Computed values

r²SCAN predicts that rhombohedral ZnAu₄MgSc₂ (#166) has a V_zz(Sc) of 0.12 ×10²¹ V/m², a quadrupole asymmetry parameter for scandium of 0.00, an absolute value of eQV_zz/h at the scandium nucleus of 0.613 MHz, a highest NQR transition frequency for Sc of 0.131 MHz, a V_zz(Mg) of -0.15 ×10²¹ V/m² and a quadrupole asymmetry parameter for magnesium of 0.00. r²SCAN+U predicts that monoclinic Ni₂GdO₄ (#15) has a V_zz(Gd) of -13.5 ×10²¹ V/m², a quadrupole asymmetry parameter for gadolinium of 0.50, an absolute value of eQV_zz/h at the gadolinium nucleus of 415 MHz and a highest NQR transition frequency for Gd of 216 MHz. r²SCAN+U gives tetragonal NiTlTeO₆ (#102) a V_zz(Tl) of -12.1 ×10²¹ V/m², a quadrupole asymmetry parameter for thallium of 0.23, a V_zz(Ni) of -4.93 ×10²¹ V/m², a quadrupole asymmetry parameter for nickel of 0.17, an absolute value of eQV_zz/h at the nickel nucleus of 19.3 MHz and a highest NQR transition frequency for Ni of 9.70 MHz. r²SCAN+rVV10 gives triclinic C₃₂H₂₄Cl₂Cu₂N₄O₆ (#2) a V_zz(Cu) of -14.1 ×10²¹ V/m², a quadrupole asymmetry parameter for copper of 0.58, an absolute value of eQV_zz/h at the copper nucleus of 74.9 MHz, a highest NQR transition frequency for Cu of 39.5 MHz, a V_zz(Cl) of 4.87 ×10²¹ V/m² and a quadrupole asymmetry parameter for chlorine of 0.76. r²SCAN+U predicts that rhombohedral Sn₃NiLi₂O₈ (#166) has a V_zz(Li) of 0.021 ×10²¹ V/m², a quadrupole asymmetry parameter for lithium of 0.00, an absolute value of eQV_zz/h at the lithium nucleus of 0.020 MHz, a highest NQR transition frequency for Li of 0.010 MHz, a V_zz(Ni) of -0.45 ×10²¹ V/m² and a quadrupole asymmetry parameter for nickel of 0.00. r²SCAN+rVV10 gives trigonal CdYLiCl₆ (#163) a V_zz(Li) of -0.006 ×10²¹ V/m², a quadrupole asymmetry parameter for lithium of 0.00, an absolute value of eQV_zz/h at the lithium nucleus of 0.0055 MHz, a highest NQR transition frequency for Li of 0.0028 MHz, a V_zz(Y) of 0.98 ×10²¹ V/m² and a quadrupole asymmetry parameter for yttrium of 0.00. r²SCAN predicts that monoclinic EuKSiS₄ (#11) has a V_zz(K) of 0.84 ×10²¹ V/m², a quadrupole asymmetry parameter for potassium of 0.52, an absolute value of eQV_zz/h at the potassium nucleus of 1.22 MHz, a highest NQR transition frequency for K of 0.639 MHz, a V_zz(Si) of -1.08 ×10²¹ V/m² and a quadrupole asymmetry parameter for silicon of 0.91. r²SCAN predicts that orthorhombic AgYO (#64) has a V_zz(Ag) of 14.4 ×10²¹ V/m², a quadrupole asymmetry parameter for silver of 0.17, a V_zz(Y) of 1.39 ×10²¹ V/m², a quadrupole asymmetry parameter for yttrium of 0.23, a V_zz(O) of 1.02 ×10²¹ V/m² and a quadrupole asymmetry parameter for oxygen of 0.04. r²SCAN+rVV10 predicts that rhombohedral BiLa₂Se (#166) has a V_zz(La) of 1.08 ×10²¹ V/m², a quadrupole asymmetry parameter for lanthanum of 0.00, an absolute value of eQV_zz/h at the lanthanum nucleus of 5.40 MHz, a highest NQR transition frequency for La of 1.16 MHz, a V_zz(Bi) of 3.39 ×10²¹ V/m² and a quadrupole asymmetry parameter for bismuth of 0.00. r²SCAN gives hexagonal CuMgAs (#186) a V_zz(Mg) of 0.58 ×10²¹ V/m², a quadrupole asymmetry parameter for magnesium of 0.00, an absolute value of eQV_zz/h at the magnesium nucleus of 2.79 MHz, a highest NQR transition frequency for Mg of 0.838 MHz, a V_zz(Cu) of 0.053 ×10²¹ V/m² and a quadrupole asymmetry parameter for copper of 0.00. r²SCAN gives CmWN3 (Ama2) a V_zz(W) of 12.8 ×10²¹ V/m² and a quadrupole asymmetry parameter for tungsten of 0.07. r²SCAN predicts that tetragonal AgFeY₂C (#123) has a V_zz(Y) of -16.8 ×10²¹ V/m², a quadrupole asymmetry parameter for yttrium of 0.18, a V_zz(Fe) of -12.9 ×10²¹ V/m², a quadrupole asymmetry parameter for iron of 0.00, a V_zz(Ag) of -0.72 ×10²¹ V/m² and a quadrupole asymmetry parameter for silver of 0.00. r²SCAN predicts that monoclinic Zn₂Ru₃Nb₂ (#12) has a V_zz(Nb) of 5.17 ×10²¹ V/m², a quadrupole asymmetry parameter for niobium of 0.54, an absolute value of eQV_zz/h at the niobium nucleus of 40.0 MHz, a highest NQR transition frequency for Nb of 6.51 MHz, a V_zz(Zn) of -4.63 ×10²¹ V/m² and a quadrupole asymmetry parameter for zinc of 0.82. r²SCAN predicts that monoclinic AuRhSb₄ (#14) has a V_zz(Rh) of -3.89 ×10²¹ V/m² and a quadrupole asymmetry parameter for rhodium of 0.69. r²SCAN predicts that orthorhombic RuCoMg₂Ge₂ (#72) has a V_zz(Mg) of -1.13 ×10²¹ V/m², a quadrupole asymmetry parameter for magnesium of 0.14, an absolute value of eQV_zz/h at the magnesium nucleus of 5.46 MHz, a highest NQR transition frequency for Mg of 1.63 MHz, a V_zz(Co) of 2.42 ×10²¹ V/m² and a quadrupole asymmetry parameter for cobalt of 0.09. r²SCAN gives orthorhombic PdMgYb (#62) a V_zz(Mg) of -0.48 ×10²¹ V/m², a quadrupole asymmetry parameter for magnesium of 0.01, an absolute value of eQV_zz/h at the magnesium nucleus of 2.30 MHz, a highest NQR transition frequency for Mg of 0.688 MHz, a V_zz(Pd) of -4.94 ×10²¹ V/m² and a quadrupole asymmetry parameter for palladium of 0.59. r²SCAN predicts that CoAl2Si2 (C2/m) has a V_zz(Co) of 1.78 ×10²¹ V/m², a quadrupole asymmetry parameter for cobalt of 0.03, an absolute value of eQV_zz/h at the cobalt nucleus of 18.1 MHz and a highest NQR transition frequency for Co of 3.88 MHz. r²SCAN predicts that tetragonal AlGa₄Ag₃Sr₂ (#115) has a V_zz(Sr) of 2.47 ×10²¹ V/m², a quadrupole asymmetry parameter for strontium of 0.25, an absolute value of eQV_zz/h at the strontium nucleus of 18.2 MHz, a highest NQR transition frequency for Sr of 3.02 MHz, a V_zz(Al) of -0.98 ×10²¹ V/m² and a quadrupole asymmetry parameter for aluminum of 0.00. r²SCAN gives hexagonal Pt₅Sr (#191) a V_zz(Sr) of 6.96 ×10²¹ V/m², a quadrupole asymmetry parameter for strontium of 0.00, an absolute value of eQV_zz/h at the strontium nucleus of 51.3 MHz and a highest NQR transition frequency for Sr of 8.56 MHz. r²SCAN gives tetragonal Zn₂RhMgBa (#123) a V_zz(Ba) of -1.22 ×10²¹ V/m², a quadrupole asymmetry parameter for barium of 0.00, an absolute value of eQV_zz/h at the barium nucleus of 6.98 MHz, a highest NQR transition frequency for Ba of 3.49 MHz, a V_zz(Mg) of -3.59 ×10²¹ V/m² and a quadrupole asymmetry parameter for magnesium of 0.00. r²SCAN gives PaTcH5 (Immm) a V_zz(Tc) of 19.4 ×10²¹ V/m², a quadrupole asymmetry parameter for technetium of 0.19, an absolute value of eQV_zz/h at the technetium nucleus of 60.4 MHz and a highest NQR transition frequency for Tc of 10.0 MHz. r²SCAN predicts that cubic Al₁₂Mg₁₆La (#217) has a V_zz(La) of 0.00 ×10²¹ V/m², a V_zz(Al) of -1.22 ×10²¹ V/m², a quadrupole asymmetry parameter for aluminum of 0.25, an absolute value of eQV_zz/h at the aluminum nucleus of 4.34 MHz and a highest NQR transition frequency for Al of 1.29 MHz. r²SCAN+rVV10 predicts that triclinic C₁₆H₁₄N₄O₃S (#2) has a V_zz(S) of -23.9 ×10²¹ V/m², a quadrupole asymmetry parameter for sulfur of 0.74, an absolute value of eQV_zz/h at the sulfur nucleus of 40.2 MHz and a highest NQR transition frequency for S of 21.8 MHz. r²SCAN predicts that Pa2O4S (R-3m) has a V_zz(Pa) of 45.9 ×10²¹ V/m², a quadrupole asymmetry parameter for protactinium of 0.00, a V_zz(S) of 2.05 ×10²¹ V/m², a quadrupole asymmetry parameter for sulfur of 0.00, an absolute value of eQV_zz/h at the sulfur nucleus of 3.45 MHz and a highest NQR transition frequency for S of 1.72 MHz.